Computed values

According to LDA, rhombohedral InS (#166) ([11-20]–[0001] shear strain: +3%) has an E(ε) − E(0) of 0.936 meV per atom and a shear stress σs of 0.390 GPa.

According to PET-OMAD-S+D3(BJ) (machine-learned potential), rhombohedral B4PAsSb2 (#160) (under uniaxial strain of +1% in the [11-20] direction, other dimensions fixed) has an E(ε) − E(0) of 1.165 meV per atom and a uniaxial tensile stress (negative in compression) of 2.438 GPa.

According to PET-OMat-S (machine-learned potential), MgY2F8 (C2/m) (-1.5% uniaxial strain along [010]) has an E(ε) − E(0) of 1.536 meV per atom and a uniaxial tensile stress (negative in compression) of -2.471 GPa.

According to r2SCAN, tetragonal Hg2GeSiAs4 (#82) (+1% strain applied along the [001] axis) has an E(ε) − E(0) of 0.395 meV per atom and a uniaxial tensile stress (negative in compression) of 0.518 GPa.

According to r2SCAN, chalcopyrite AgAlS2 (I-42d) (-1.2% biaxial strain in the (001) plane) has an E(ε) − E(0) of 1.266 meV per atom and an average in-plane stress (σxx + σyy)/2 (tensile > 0) of -0.796 GPa.

According to PET-MAD-S 1.6 (machine-learned potential), orthorhombic Ga2BN2P (#44) (-1% strain applied along the [001] axis) has an E(ε) − E(0) of 0.889 meV per atom and a uniaxial tensile stress (negative in compression) of -2.405 GPa.

According to PBEsol, orthorhombic Ag2GeS2Te (#36) ([010]–[001] shear strain: +4.5%) has an E(ε) − E(0) of 2.238 meV per atom and a shear stress σs of 0.653 GPa.

According to MACE-MPA-0+D3(BJ) (machine-learned potential), monoclinic Sr2ZrTiO6 (#12) (under biaxial strain of +1.6% in the (001) plane, other dimensions fixed) has an E(ε) − E(0) of 7.575 meV per atom and an average in-plane stress (σxx + σyy)/2 (tensile > 0) of 5.596 GPa.

According to r2SCAN, InGa3P3Sb (P3m1) (+1.6% biaxial strain in the (11-20) plane, other dimensions held) has an E(ε) − E(0) of 6.139 meV per atom and an average in-plane stress (σxx + σyy)/2 (tensile > 0) of 2.509 GPa.

According to PBEsol, MgCN2 (R-3m) (+0.75% shear strain between [11-20] and [1-100]) has an E(ε) − E(0) of 0.097 meV per atom and a shear stress σs of 0.383 GPa.

According to PET-OMat-S (machine-learned potential), trigonal RbNaTeCl6 (#149) (-2.4% strain applied along the [1-100] axis) has an E(ε) − E(0) of 0.602 meV per atom and a uniaxial tensile stress (negative in compression) of -0.234 GPa.

According to PET-OMAD-S (machine-learned potential), orthorhombic Li3Ti3Ir3SnSi2 (#44) (+2.25% (100) biaxial strain) has an E(ε) − E(0) of 12.47 meV per atom and an average in-plane stress (σxx + σyy)/2 (tensile > 0) of 6.196 GPa.

At the PET-OMat-S+D3(BJ) (machine-learned potential) level, rhombohedral GaAl3BP5 (#160) (under biaxial strain of +2% in the (0001) plane, other dimensions fixed) shows an E(ε) − E(0) of 9.951 meV per atom and an average in-plane stress (σxx + σyy)/2 (tensile > 0) of 4.147 GPa.

At the r2SCAN level, monoclinic Cd3PBrI2 (#6) (under uniaxial strain of +1.5% in the [010] direction, other dimensions fixed) shows an E(ε) − E(0) of 1.106 meV per atom and a uniaxial tensile stress (negative in compression) of 0.660 GPa.

According to r2SCAN, rhombohedral Mg2SeTe (#166) (-1.6% (0001) biaxial strain) has an E(ε) − E(0) of 4.863 meV per atom and an average in-plane stress (σxx + σyy)/2 (tensile > 0) of -2.127 GPa.

According to r2SCAN, Bi2SiO5 (Cmc21) (-1.5% biaxial strain in the (100) plane, other dimensions held) has an E(ε) − E(0) of 3.967 meV per atom and an average in-plane stress (σxx + σyy)/2 (tensile > 0) of -3.175 GPa.